Relaxed structures from a DFT study of the aqueous cleavage of the Si-N bond of Si(NH2)3-N(SiH3)2 (a cluster model of silicon nitride) by H2O2 (keeping its O-O bond); 3 further explicit waters

They can include metastable forms and fragments. Learned potentials proposed many of the starting structures.

An intermediate (20 H, 4 N, 5 O and 3 Si atoms, singlet), relaxed in B3LYP-D4 in a continuum of water:
32
pbc="F F F"
N 1.087 -1.514 -1.185
Si 0.106 -0.565 0.225
N -1.531 -1.227 -0.656
N 1.888 -0.011 0.91
N -0.815 0.403 1.457
Si -1.519 1.914 1
Si -0.963 -0.242 3.051
O 0.566 0.869 -2.143
O 0.089 0.885 -0.761
O 0.096 -1.98 1.222
O 3.052 1.35 -1.519
O -1.644 0.183 -3.294
H 0.637 -2.372 -1.51
H 1.107 -0.823 -1.965
H -2.34 -0.998 -0.074
H -1.548 -2.243 -0.776
H 1.757 0.669 1.662
H 2.472 -0.76 1.294
H -2.393 2.356 2.129
H -2.426 1.836 -0.175
H -0.568 3.039 0.794
H -1.866 -1.418 3.174
H 0.341 -0.595 3.672
H -1.553 0.81 3.929
H 2.051 -1.765 -0.951
H 2.435 0.469 0.177
H -1.697 -0.797 -1.581
H 0.922 -2.474 1.306
H 2.098 1.235 -1.841
H 3.17 2.303 -1.398
H -0.766 0.518 -2.902
H -2.243 0.944 -3.273

An intermediate (20 H, 4 N, 5 O and 3 Si atoms, singlet), relaxed in B3LYP-D4 in a continuum of water:
32
pbc="F F F"
N -1.222 0.562 -1.451
Si -1.178 -0.416 -0.036
N -1.921 -1.934 0.29
N -2.971 0.444 0.48
N -0.419 0.36 1.368
Si 0.211 1.956 1.162
Si -0.353 -0.529 2.848
O 0.404 -1.157 -0.443
O 0.385 -2.005 -1.624
O 1.757 -0.417 -3.341
O 3.425 0.915 -1.623
O 2.905 -0.839 0.399
H -0.523 0.457 -2.179
H -2.037 1.071 -1.779
H -2.908 1.466 0.5
H -1.441 -2.798 0.058
H -3.739 0.21 -0.158
H -3.269 0.156 1.416
H -0.859 2.936 0.827
H 0.842 2.396 2.433
H 1.235 2.043 0.09
H 0.391 0.266 3.859
H -1.707 -0.804 3.4
H 0.336 -1.837 2.699
H -2.92 -2.077 0.403
H 1.945 -0.964 0.162
H 1.196 0.227 -3.798
H 0.865 -1.438 -2.286
H 2.354 0.123 -2.763
H 3.021 1.759 -1.369
H 2.903 -0.461 1.291
H 3.296 0.331 -0.832

An intermediate (20 H, 4 N, 5 O and 3 Si atoms, singlet), relaxed in B3LYP-D4 in a continuum of water:
32
pbc="F F F"
N -0.461 2.18 0.179
Si -0.307 0.408 -0.211
N -2.252 0.388 -0.586
N 1.643 0.559 0.076
N -0.562 -0.271 1.473
Si -0.871 -1.965 1.633
Si -0.561 0.769 2.844
O -0.132 2.206 -2.357
O -0.035 0.799 -1.994
O -0.126 -1.244 -0.797
O 2.316 -2.322 -1.155
O 2.202 -0.265 -3.174
H 0.282 2.638 0.704
H -1.35 2.519 0.542
H -2.51 1.021 -1.349
H -2.808 0.657 0.232
H 1.879 0.935 0.998
H 2.109 -0.35 0.009
H 0.292 -2.857 1.385
H -2.018 -2.454 0.822
H -1.264 -2.22 3.051
H -0.586 -0.032 4.096
H 0.665 1.615 2.905
H -1.725 1.697 2.907
H -0.287 2.575 -1.419
H 2.091 1.163 -0.618
H -2.575 -0.544 -0.858
H -0.481 -1.393 -1.684
H 1.376 -2.054 -0.982
H 2.292 -3.278 -1.305
H 2.369 -1.031 -2.589
H 1.396 0.15 -2.777

An intermediate (20 H, 4 N, 5 O and 3 Si atoms, singlet), relaxed in B3LYP-D4 in a continuum of water:
32
pbc="F F F"
N 2.405 0.629 -0.071
Si 0.747 0.289 -0.616
N 0.112 1.856 0.427
N 0.85 1.461 -2.22
N 0.428 -0.86 1.018
Si 0.391 -2.609 0.613
Si 1.508 -0.484 2.398
O -1.881 0.116 0.126
O -0.959 0.037 -1.011
O 1.242 -1.067 -1.569
O -3.515 -1.884 -0.282
O -3.336 2.111 -0.77
H 2.691 1.599 0.046
H 3.141 0.133 -0.569
H 0.015 2.707 -0.131
H -0.841 1.591 0.729
H 1.576 1.104 -2.847
H -0.027 1.466 -2.751
H -0.092 -3.299 1.838
H 1.758 -3.088 0.333
H -0.56 -2.884 -0.476
H 1.613 0.962 2.659
H 0.847 -1.092 3.587
H 2.81 -1.152 2.225
H -0.571 -0.601 1.203
H 1.089 2.439 -2.032
H 0.662 2.112 1.25
H 0.528 -1.442 -2.102
H -2.86 -1.128 -0.128
H -2.963 -2.672 -0.392
H -4 2.312 -0.095
H -2.807 1.338 -0.39

An intermediate (20 H, 4 N, 5 O and 3 Si atoms, singlet), relaxed in B3LYP-D4 in a continuum of water:
32
pbc="F F F"
N 0.377 1.148 1.918
Si 0.156 0.624 0.307
N 1.415 2.054 -0.284
N -0.872 -0.895 0.904
N -1.18 1.343 -0.595
Si -1.388 0.933 -2.267
Si -2.21 2.449 0.256
O 0.869 -1.755 -0.851
O 1.157 -0.334 -0.657
O 0.555 -2.277 3.103
O 2.307 -2.701 1.073
O 1.124 -2.05 -3.436
H 0.913 1.966 2.192
H -0.025 0.676 2.722
H 1.108 2.985 0.014
H 2.365 1.924 0.077
H -1.856 -0.679 1.077
H -0.489 -1.355 1.748
H -2.574 1.646 -2.8
H -0.203 1.321 -3.076
H -1.593 -0.527 -2.451
H -2.841 1.805 1.438
H -3.282 2.912 -0.658
H -1.461 3.638 0.741
H 1.225 -2.513 2.408
H -0.796 -1.595 0.15
H 1.494 2.086 -1.304
H 0.141 -3.117 3.349
H 1.752 -2.377 0.276
H 2.526 -3.624 0.878
H 0.272 -1.785 -3.812
H 1.013 -1.928 -2.438

An intermediate (20 H, 4 N, 5 O and 3 Si atoms, singlet), relaxed in B3LYP-D4 in a continuum of water:
32
pbc="F F F"
N -0.089 -2.257 0.789
Si 0.22 -0.655 0.256
N -1.697 -0.511 -0.253
N 2.129 -0.905 0.853
N 0.742 -0.469 -1.427
Si 0.849 -1.896 -2.4
Si 1.14 1.118 -1.992
O -1.783 2.096 1.515
O -2.323 2.39 0.197
O 0.167 0.739 1.089
O -3.279 0.007 2.319
O 2.175 2.346 1.807
H -1.005 -2.693 0.77
H 0.605 -2.863 1.216
H -2.329 -0.623 0.552
H -1.979 -1.192 -0.963
H 2.593 -1.717 0.434
H 2.204 -1.011 1.869
H -0.459 -2.599 -2.49
H 1.272 -1.522 -3.773
H 1.836 -2.867 -1.858
H 2.258 1.715 -1.212
H 1.559 1.04 -3.413
H -0.012 2.051 -1.894
H -4.219 0.222 2.231
H 2.694 -0.088 0.61
H -1.902 0.423 -0.626
H -0.81 1.404 1.28
H 2.631 2.555 0.979
H -2.796 0.844 2.072
H -1.828 3.184 -0.07
H 1.437 1.733 1.533

An intermediate (20 H, 4 N, 5 O and 3 Si atoms, singlet), relaxed in B3LYP-D4 in a continuum of water:
32
pbc="F F F"
N -0.072 -2.297 0.786
Si 0.21 -0.691 0.267
N -1.702 -0.535 -0.183
N 2.111 -0.903 0.854
N 0.709 -0.447 -1.409
Si 0.809 -1.846 -2.428
Si 1.12 1.153 -1.933
O -1.861 2.144 1.381
O -2.361 2.31 0.014
O 0.173 0.703 1.142
O -3.239 0.113 2.345
O 2.212 2.356 1.864
H -0.981 -2.749 0.761
H 0.638 -2.906 1.181
H -2.315 -0.67 0.635
H -1.996 -1.202 -0.901
H 2.581 -1.701 0.417
H 2.194 -1.029 1.868
H -0.497 -2.553 -2.508
H 1.201 -1.426 -3.795
H 1.814 -2.823 -1.932
H 2.266 1.702 -1.16
H 1.5 1.114 -3.366
H -0.013 2.098 -1.77
H -4.187 0.305 2.297
H 2.666 -0.075 0.623
H -1.932 0.409 -0.526
H -0.695 1.296 1.23
H 2.66 2.557 1.03
H -2.781 0.942 1.999
H -1.707 2.907 -0.387
H 1.475 1.749 1.602
